Within HISS, the (100) surface of InGa3N4 [I-42m] (4.6 Å film) is found to have an electron affinity (EA) of 4.0 eV.